{"compound": "Ba2IrO6", "space_group": "P63mc", "method": "DFT-r2SCAN", "saturation magnetisation μ_0M_s [T]": 0.088, "spin polarization of the density of states at the Fermi level [%]": 93}
{"compound": "potassium chromium tin bromide (K2CrSnBr6)", "space_group": "#14", "method": "r²SCAN+U+rVV10", "saturation magnetisation μ_0M_s [T]": 0.15}
{"compound": "Mg4HfAu5", "space_group": "P4/mmm", "method": "DFT-r2SCAN", "saturation magnetisation μ_0M_s [T]": 0.033, "spin polarization of the density of states at the Fermi level [%]": 12}
{"compound": "Na2Cr2SbS6", "space_group": "C2/m", "method": "DFT-r2SCAN", "saturation magnetisation μ_0M_s [T]": 0.26}
{"compound": "Ti5NbAl4 intermetallic", "space_group": "#123", "method": "DFT-r2SCAN", "saturation magnetisation μ_0M_s [T]": 0.072, "spin polarization of the density of states at the Fermi level [%]": 9}
{"compound": "CsRbWF6", "space_group": "P-31c", "method": "r²SCAN+U", "saturation magnetisation μ_0M_s [T]": 0.11}
{"compound": "La2YNi", "space_group": "Cmcm", "method": "DFT-r2SCAN", "saturation magnetisation μ_0M_s [T]": 0.045, "spin polarization of the density of states at the Fermi level [%]": 0.0}
{"compound": "Fe4Co3", "space_group": "Cm", "method": "DFT-r2SCAN", "saturation magnetisation μ_0M_s [T]": 2.43, "spin polarization of the density of states at the Fermi level [%]": -37}
{"compound": "sodium ytterbium copper fluoride (NaYbCu2F8)", "space_group": "#97", "method": "r²SCAN+U", "saturation magnetisation μ_0M_s [T]": 0.081}
{"compound": "MnPa6Br15", "space_group": "Im-3m", "method": "r²SCAN+U+rVV10", "saturation magnetisation μ_0M_s [T]": 0.098, "spin polarization of the density of states at the Fermi level [%]": -89}
{"compound": "Mn3Ni12Sn", "space_group": "P4/mmm", "method": "DFT-r2SCAN", "saturation magnetisation μ_0M_s [T]": 1.10, "spin polarization of the density of states at the Fermi level [%]": -27}
{"compound": "sodium indium uranium bromide (Na2InUBr8)", "space_group": "#10", "method": "r²SCAN+U", "saturation magnetisation μ_0M_s [T]": 0.089}
{"compound": "manganese zirconium fluoride (MnZrF6)", "space_group": "#12", "method": "r²SCAN+U+rVV10", "saturation magnetisation μ_0M_s [T]": 0.53}
{"compound": "calcium mercury fluoride (CaHgF6)", "space_group": "#148", "method": "DFT-r2SCAN", "saturation magnetisation μ_0M_s [T]": 0.19}
{"compound": "yttrium iron iodide (Y6FeI10)", "space_group": "#2", "method": "r²SCAN+rVV10", "saturation magnetisation μ_0M_s [T]": 0.038}
{"compound": "Ca8In2Bi intermetallic", "space_group": "#71", "method": "DFT-r2SCAN", "saturation magnetisation μ_0M_s [T]": 0.050, "spin polarization of the density of states at the Fermi level [%]": -16}